Calculated properties

According to HSE06, N on O's site next to S on O's site in monoclinic HfO2 (P21/c) (charge 0, spin 1/2, on the O site with 4 Hf at a mean 2.20 Å and the O site with 3 Hf at a mean 2.08 Å, about C1 symmetry, nucleus: N with 4 Hf at 2.14 to 2.33 Å, part of the defect and with the most spin) (remark: this charge is never the stable one) has a nitrogen-14 hyperfine interaction tensor eigenvalue closest to zero of 11.1 MHz, an intermediate-magnitude principal value of the ¹⁴N hyperfine tensor of 11.4 MHz, a principal ¹⁴N hyperfine coupling constant of largest magnitude of 77.0 MHz and a core contribution to A_iso(¹⁴N) of -22.2 MHz.